amorphous indium tin oxide (In:Sn = 9:1 in atomic ratio) with interstitial hydrogen, mean over O sites bonded to 4 In by r2SCAN (remark: a learned potential made the glass; not checked against measurements) => ΔE relative to the O-site average, q = +1 0.05 eV
cubic Sc2O3 [Ia-3], Zr on Sc's site next to Zr on Sc's site, in its lowest form at each charge by HSE06 (remark: the pair may not be bound; not checked against measurements) => ε(+2/0) − E_VBM at ΔV/V = -1.5% (hydrostatic) 4.762 eV, ε(+2/0) − E_VBM at ΔV/V = +1.5% (hydrostatic) 4.733 eV, Ev-referenced +2/0 charge-state transition energy at -2% biaxial strain in the (001) plane, most favourable orientation 4.701 eV, Ev-referenced +2/0 charge-state transition energy at +2% biaxial strain in the (001) plane, most favourable orientation 4.635 eV, defect level E(+2/0) − Ev in the most stable orientation, uniaxially stressed along [110] to -1% strain 4.730 eV, defect level E(+2/0) − Ev in the most stable orientation, uniaxially stressed along [110] to +1% strain 4.716 eV
antipolar orthorhombic Pbca HfO₂ with an yttrium cation fraction of 6.25% and a compensating oxygen-vacancy concentration of 1.56% of O sites, clamped to the polar phase's (111) plane at -2% biaxial strain, in its own lowest orientation, one quasi-random Hf30Y2O63 cell by HSE06 on r2SCAN+rVV10 geometries (remark: not checked against measurements) => HOMO energy relative to the polar Pca2_1 film, anion-aligned -0.16 eV, CBM position referenced to the CBM of the polar Pca21 film, using anion alignment 0.45 eV
initially bare GaN(10-10), after replacing 2.0 N per nm² by 3 F each, 0.99 nm² cell by r2SCAN+rVV10 => ⟨q_Bader⟩ before modification, surface Ga sites taking up 1 added F 1.62 e, q_Ga from Bader analysis, averaged over surface Ga with 1 bonded added F, after modification 1.77 e, mean Ga–N back-bond length before modification, for back bonds that stay intact, surface Ga bonded to 1 of the added F 1.918 angstrom, mean bond distance from surface Ga carrying 1 added F to its back-bonded N neighbors, intact bonds, after modification 1.936 angstrom
Ge interstitial in a-TaC, relaxed from the largest voids, mean over sites by r2SCAN (remark: this method missed its lab check; a learned potential made the glass; the glass settled further at some sites; some hops don't start from their lowest state; single hops understate the barrier to diffusion) => migration barrier of the lowest-energy single hop, relative to its starting site 1.52 eV
Pb_Mo in free-standing monolayer 2H-MoS₂ by HSE06 (remark: the same atoms are lower as another defect; a lower bound, as the guest's own compounds aren't counted; not checked against measurements) => E_f (q = 0, Mo-rich, μ_Pb = μ(fcc Pb)) 7.33 eV, E_f (q = 0, S-rich, μ_Pb = μ(fcc Pb)) 4.41 eV
the reaction SiH3CH3* → CH3* + SiH3* on Si-terminated MnP-type RhSi(011) (axes b < a < c) precovered with 10.1 F per nm², 1.58 nm² cell by RPBE//rev-vdW-DF2 (remark: the layer has a lower arrangement that the search missed; the saddle has no imaginary mode on a rigid slab; the surface itself rearranges; counts from the reactant's rearranged layer; the top may be too high, as its layer is in a higher form than the reactant's; may include a further rebuilding of the surface; it binds differently on the clean surface) => change in transition-state energy from the clean surface, with both energies relative to the gas -0.03 eV
ZnInGaO4 [R3m], Pt on Ga's site, ordered model, charge -1, Pt relaxed off the site by r2SCAN => platinum–oxygen separation (2 closest O atoms neighbouring Pt or its initial position) 2.02 angstrom, Pt–O stretching force constant for the 2 nearest O atoms among the neighbors of Pt and of its initial site 13.3 eV/Å², d(Pt–O) for the 3rd–4th closest O atoms among the neighbours of Pt and of its original site 2.04 angstrom, Pt–O bond-stretching force constant (3rd to 4th closest O atoms among the neighbours of Pt and of its original site) 10.7 eV/Å², distance r(Pt–O) to the 5th nearest O (counting atoms neighbouring Pt or its site before relaxation) 2.61 angstrom, Pt–O stretching force constant for the 5th nearest O among the neighbors of Pt and of its initial site 1.3 eV/Å²
a-Ga-Zn-O (cation ratio Ga:Zn = 1:1), O atom (bonded to 2 Ga and 1 Zn; 3.70 Å from the defect) at an O vacancy holding two H (charge 0; as two H on metals; the missing O was bonded to 2 Ga and 1 Zn; nearest metals Ga at 1.7 Å, Ga at 2.0 Å, Zn at 2.4 Å, Zn at 3.0 Å and Zn at 3.3 Å) by r2SCAN (remark: such values missed their lab check; a learned potential made the glass) => NQCC C_Q for ¹⁷O 4.74 MHz, EFG asymmetry parameter η 0.62
gas-phase dissociation SbMe2(OiPr)⁺ → SbMe2⁺ + OiPr by ωB97M-V//ωB97X-D3(BJ) (remark: not checked against measurements) => energy change on dissociation at 0 K 2.48 eV
hydrogen-terminated (100) surface of Si₀.₅Ge₀.₅ (2×1 reconstruction, one H per dimer atom), reaction Si-H* + InMe3 → Si-InMe2* + CH4 (ligand exchange on a hydrogen-ended surface), 1.22 nm² cell by ωB97M-V//r2SCAN+rVV10 (remark: not checked against measurements; one random arrangement of the alloy) => ΔE‡ (from the adsorbed state) 1.37 eV, apparent activation energy (TS relative to the separated reactants) 0.80 eV, Ea,rev (from adsorbed products) 2.17 eV, Ea,overall incl. desorption (largest energy increase from any state to a later one) 1.37 eV
Mg substituting for Al at the coincidence interface of Al-terminated θ-CuAl2(001) with TiN(001), one solute atom per 0.72 nm², matched at 1:4 surface cells, rotated by 0°, TiN strained by 0.3% and 0.3% by RPBE (remark: the same calculation in r2SCAN missed its lab check; an idealized interface, with no sites tried inside the TiN) => change in ideal work of separation per segregant atom, Rice-Wang thermodynamic model, segregant on the CuAl₂ fracture surface (negative if embrittling) -0.24 eV
splitting of an acac ligand from adsorbed Rh(acac)3, giving adsorbed Rh(acac)2 and co-adsorbed acac, on the rhodium (111) surface precovered with 3.8 CO per square nanometre, 1.57 nm² cell, acac: acetylacetonate by rev-vdW-DF2 (remark: DFT didn't follow the whole path) => Rh-O separation at the saddle point for the dissociating bond 2.32 angstrom, modulus of the imaginary harmonic frequency of the transition structure on a rigid slab 71 cm⁻¹, q_Bader(ads) at the TS -0.46 e, ZPE correction to Ea,fwd -0.04 eV
amorphous Ga2O3, O atom (bonded to 3 Ga; 2.50 Å from the defect) at interstitial H (charge -1; as H on metal; nearest metals Ga at 1.6 Å, Ga at 2.5 Å, Ga at 3.0 Å, Ga at 3.2 Å and Ga at 3.3 Å) by LAK on r2SCAN geometries (remark: such values missed their lab check; a learned potential made the glass; usually not the lowest form at this charge; includes a lasting rearrangement of the glass) => NQCC C_Q for ¹⁷O 6.09 MHz
amorphous oxide with a metal composition of In:Ga:Zn = 2:1:2, O atom (bonded to 1 In, 1 Ga and 2 Zn; 3.32 Å from the defect) at an O vacancy holding one H (charge -1; as H on metal; the missing O was bonded to 2 In and 2 Zn; nearest metals In at 2.0 Å, Zn at 2.0 Å, In at 2.1 Å, Zn at 2.3 Å and Ga at 3.4 Å) by HSE06 on r2SCAN geometries (remark: such values missed their lab check; a learned potential made the glass; it may ionize in a larger cell; metals trap two of the electrons, and in HSE06 such forms are almost never as stable as charge +1) => NQCC C_Q for ¹⁷O 2.50 MHz
hexagonal La2O3 [P-3m1], Al on La's site next to Y on La's site, charge +1, spin 1/2, about C1 symmetry, nucleus: La with 7 O at 2.34 to 2.84 Å, 4.62 Å from the atom with the most spin by HSE06 (remark: a lower, rearranged state exists; the isotropic part lacks core polarization) => ¹³⁹La Fermi contact hyperfine coupling 20.4 MHz, anisotropic ¹³⁹La hyperfine coupling constant b (A∥ = a + 2b) 4.91 MHz
Ge(111) with one H atom bonded to every first-layer Ge atom, reaction Ge-H* + AlMe3 → Ge-AlMe2* + CH4 (ligand exchange on a hydrogen-ended surface), 1.25 nm² cell by transition-state theory on ωB97M-V//r2SCAN+rVV10 (remark: not checked against measurements) => base-10 logarithm of the rate constant (s⁻¹) at 300 °C, with the adsorbed state as the initial state 1.8, base-10 logarithm of the rate constant (s⁻¹) at 400 °C, with the adsorbed state as the initial state 3.3
Σ7 (321)[-111] symmetric tilt grain boundary in rock-salt HfN by r2SCAN + Landauer transport (remark: this method missed its lab check on pure metals' clean boundaries; may not be converged) => RA 1.61 fΩ m², mean reflection coefficient for electrons 65.0 %, Landauer conductance per unit area 0.4035 ×10¹⁵ S/m²
dissociation of adsorbed AlH(CH₃)₂ into adsorbed Al(CH₃)₂ and H on Al/Rh-terminated RhAl(110) with 5.9 preadsorbed Cl atoms per nm², 1.01 nm² cell by rev-vdW-DF2 (remark: the layer rearranges into a higher form than its reference, and a lower one may exist) => Al-H separation at the saddle point for the dissociating bond 2.79 angstrom, modulus of the imaginary harmonic frequency of the transition structure on a rigid slab 24 cm⁻¹, q_Bader(ads) at the TS 0.77 e, ZPE correction to Ea,fwd -0.05 eV
gas-phase reaction of RhH(PF₃)₃ with SiH₂Cl₂ giving the oxidative-addition product RhH(SiH₂Cl)Cl(PF₃)₃ by PW6B95-D3(BJ)//ωB97X-D3(BJ) (remark: the same calculation in ωB97M-V missed its lab check on activation energies) => activation enthalpy at 298 K relative to the separated reactants on the singlet surface 22.4 kJ/mol
gaseous SbH2(OtBu), name: (tert-butoxo)dihydridoantimony by B2GP-PLYP-D3(BJ)//ωB97X-D3(BJ) (remark: not checked against measurements; the ion is at best metastable) => adiabatic ionization energy 8.54 eV
monoclinic HfO₂, Sr-Sn pair (SrHf–SnHf), charge -1, spin 1/2, about C1 symmetry, nucleus: Hf with 7 O at 2.04 to 2.21 Å, 2.17 Å from the atom with the most spin by PBEsol on HSE06 geometries (remark: this charge is never the stable one) => Voronoi atomic spin population ρ -0.005 electrons
a-In-Ga-O (cation ratio In:Ga = 2:1), O atom (of a hydroxyl; neighbours In at 2.19 Å (which has 6 O), In at 2.23 Å (6 O), In at 2.40 Å (5 O); H at 0.980 Å; 0.98 Å from the defect) at interstitial H (charge +1; as a hydroxyl; nearest metals In at 2.6 Å, In at 2.6 Å, In at 2.9 Å, In at 3.2 Å and Ga at 3.4 Å), 1 eV broadening, energy scale calibrated to ZnO's measured peak by LAK with a full core hole on r2SCAN geometries (remark: not checked against measurements; a learned potential made the glass) => maximum cross-section σ_max of the 1st of 2 O K-edge absorption peaks 1.63 Mb, O K-edge absorption cross section at the 2nd of 2 peaks 0.95 Mb
Si-N bond breaking by aqueous NH₄⁺/HF₂⁻ etchant in the Si nitride model cluster Si(OH)₃-NHSi(OH)₃, 3 further explicit waters, etchant at 1 mol/L, its parts already together, associative path by PBE0-D3(BJ)/SMD//B3LYP-D4 (remark: this method missed its lab check) => Gibbs free energy of the reactant complex relative to the separated reactants at 25 °C -1.6 kJ/mol, activation free energy from the separated reactants to the first transition state (Si–F bond formation) at 25 °C 46.4 kJ/mol, relative free energy ΔG of the adduct IM1 at 25 °C (separated reactants taken as zero) 24.5 kJ/mol, ΔG of TS2 vs. separated reactants (H transfer, 25 °C) 33.8 kJ/mol, second-intermediate free energy referenced to the free reactants (adduct, 25 °C) -10.6 kJ/mol, relative Gibbs energy of TS3 (Si-N scission, 25 °C, separated reactants = 0) -1.9 kJ/mol